Computed values

1. ScCuGe (scandium copper germanide) in F-43m, cubic, type: ZrBeSi: the RPA on a second structure type (on r2SCAN's orbitals) random phase approximation (RPA) energy difference, ZrBeSi prototype minus this structure -43 meV/atom, magnitude of the RPA energy difference from the ZrBeSi-type phase 43 meV/atom
2. V2AsSe in P-6m2, hexagonal, double counting: fixed, bands: r2scan, kelvin: 600: r2SCAN+DMFT at 600 K with a fixed double counting magnetic-ion share of the DMFT DOS at the gap edge where that share is smaller (0 if gapless or if a wide band sets the gap) 0.00 %
3. Mn3Se2S in R-3m, rhombohedral: r2SCAN+rVV10 calculated density 5.28 g/cm³, energy above the convex hull of competing phases 10 meV/atom, cohesive energy 4.12 eV atom⁻¹
4. ZnBe2Se3 (zinc beryllium selenide) in Cmc21, orthorhombic: r2SCAN+rVV10 calculated density 4.74 g/cm³, energy above the convex hull of competing phases 11 meV/atom, cohesive energy 3.82 eV atom⁻¹
5. SiB10P10 in I41md: GGA-PBEsol magnetic moment per atom 0.00 μB/atom
6. TiVO4(NO3) in P21/m, monoclinic: r2SCAN+rVV10 formation enthalpy -1.94 eV atom⁻¹
7. Cu2MnHfS4 (copper manganese hafnium sulfide) in C2/m, monoclinic: r2SCAN+rVV10 calculated density 5.62 g/cm³, energy above the convex hull of competing phases 18 meV/atom, cohesive energy 4.86 eV atom⁻¹
8. Bi8IrO15 in P1: r²SCAN magnetic moment per atom 0.00 μB/atom
9. GeSe2S in P21/c, monoclinic: r²SCAN mean atomic volume 27.5 Å³ per atom
10. GaReI6 in P-1: r2SCAN+rVV10 formation enthalpy -0.28 eV atom⁻¹
11. PdRuMoO6 (palladium ruthenium molybdenum oxide) in P1, triclinic: r²SCAN magnetic moment per atom 0.00 μB/atom
12. CaRuO5 (calcium ruthenium oxide) in P-1, triclinic: r²SCAN max. atomic moment 0.85 Bohr magnetons, J_s 0.00 T, E(lowest non-FM order) − E(FM) -20 meV per magnetic atom
13. CuIn3Te5 in P63/mmc: r2SCAN+rVV10 formation enthalpy -0.23 eV atom⁻¹
14. ThC (thorium carbide) in P3m1, trigonal: r²SCAN calculated density 10.51 g/cm³, energy above the convex hull of competing phases 33 meV/atom, electronic density of states at the Fermi level N(E_F) 0.33 per eV per atom [lab value: ThC (cubic, Fm-3m): density = 10.67 g/cm³ (theoretical)]
15. CoPb in P6/mmm: r²SCAN max. atomic moment 1.63 Bohr magnetons, J_s 0.02 T, Fermi-level spin polarization magnitude 1 %, E(lowest non-FM order) − E(FM) -29 meV per magnetic atom
16. Ba2TeSe in R-3m, rhombohedral: r2SCAN+rVV10 magnetic moment per atom 0.00 μB/atom
17. PbV4O9 in P4/n: r2SCAN+U mean atomic volume 13.2 Å³ per atom
18. Hf2TeSe(11-20) in P-6m2, hexagonal: r²SCAN γ_surf 1.27 J m-2
19. Fe9Ge (iron germanide) in C2, monoclinic: r²SCAN max. atomic moment 2.90 Bohr magnetons, J_s 2.33 T, Fermi-level spin polarization magnitude 35 %, E(lowest non-FM order) − E(FM) 105 meV per magnetic atom
20. intermetallic Zr2IrSn in Amm2, orthorhombic: r²SCAN calculated density 9.79 g/cm³, energy above the convex hull of competing phases 117 meV/atom, cohesive energy 6.13 eV atom⁻¹, electronic density of states at the Fermi level N(E_F) 0.60 per eV per atom
21. Co2Fe2VO6(PO4) in C2, monoclinic: r2SCAN+U computed direct band gap 2.09 eV
22. Li2C2O4·10H2O in P-1, triclinic: r2SCAN+rVV10 formation enthalpy -1.19 eV atom⁻¹
23. CrMo2O6 (chromium molybdenum oxide) in P42/mnm, tetragonal: HSE max. atomic moment 2.32 Bohr magnetons, J_s 0.00 T, E(lowest non-FM order) − E(FM) -20 meV per magnetic atom
24. MgFe2Ir4Al in I41/amd, (102) surface: r²SCAN electron work function 4.81 eV